First-principles data

At the HSE06@PBE level, a GeN₄Si₂(010) slab [P2₁/m] (7.4 Å thick) shows a calculated electronic band gap of 2.34 eV. According to PBEsol, HfTiNbN3 [Imm2] has an average DOS within approximately ±0.2 eV of the Fermi level of 0.353 states/eV per atom. According to rigid-ion Morse (force field), CoFe₄MnO₈ [F4̄3m] has a G_Hill of 62.77 GPa, a VRH Young's modulus of 167.8 GPa, a maximum zone-centre vibrational frequency of the computational cell of 845.2 1/cm, an energy of mixing ΔE_mix (reference states: CoFe₂O₄ and MnFe₂O₄, both in space group Fd3̄m) of 2.609 meV/atom, a Voigt-Reuss-Hill Poisson ratio ν_VRH of 0.337 and an aggregate compressional wave velocity VP of 6.980 km/s. At the PBEsol level, a CuW(010) slab [Cmme] (8.2 Å thick) shows a vacuum work function of 4.63 eV. According to PBEsol, a neutral vacant Hf site (VHf) in ordered Hf₀.₅Zr₀.₅Se₂ [I4̄m2] (30-site supercell, all Δμ = 0 relative to the elemental phases) has a defect formation enthalpy ΔHf of 6.01 eV. At the Stillinger-Weber (force field) level, ordered Cd₀.₂₅Hg₀.₂₅Zn₀.₅S [Pm] shows a G_Hill of 33.07 GPa and a VRH Young's modulus of 87.58 GPa. At the rev-vdW-DF2 level, a sheet of NbW2S4Se2 [Cm] (2 layers) (remark: doubtful) shows a vacuum work function of 5.99 eV. At the PBE level, ordered Ta₀.₅Nb₀.₅Al₃ [C2/m] shows an average DOS within approximately ±0.2 eV of the Fermi level of 0.144 states/eV per atom. At the PET-OMat-S (machine-learned potential) level, neutral interstitial H (Hᵢ) in tungsten mononitride [P3m1] (36-atom supercell, N-rich conditions) shows a defect formation enthalpy ΔHf of 0.12 eV. According to rev-vdW-DF2, a freestanding sheet of O₂PbSn [P4mm] (layer count 3) has an energy of cleavage of 0.66 J m-2. Experiment gives Si0.5Ge0.5 (alloy, amorphous) an optical gap of 1.43 eV (film, hydrogenated a-Si,Ge:H, about 50 at.% Ge, magnetron sputtered, Tauc plot). According to r2SCAN, an ordered Si₀.₅Ge₀.₅(101̄0) slab [P6₃mc] (13.6 Å film with H-terminated surfaces) has a calculated electronic band gap of 0.83 eV. According to WC, an ordered Cs₀.₂₅K₀.₇₅Cl(112̄0) slab [R3̄m] (4.6 Å thick) (remark: doubtful: it includes the strain energy of another functional's geometry) has a γ_surf of 0.22 J m-2. At the PBEsol level, L11 CuNi (remark: doubtful) shows an average DOS within approximately ±0.2 eV of the Fermi level of 0.846 states/eV per atom, a spin polarisation near the Fermi level of -25.47 % and a maximum spin magnetic moment on a single atom of 0.202 μ_B. At the r2SCAN level, ordered Hf₀.₅Ti₀.₅MoSi₂ [Pm] shows an average DOS within approximately ±0.4 eV of the Fermi level of 0.626 states/eV per atom. At the PBE level, ordered Ta₀.₆Nb₀.₄C [R3̄m] shows a ΔHf of -0.65 eV atom⁻¹. At the LDA level, ordered BaZr₀.₅Ti₀.₅O₃ [Fm3̄m] shows a ΔHf of -3.62 eV atom⁻¹.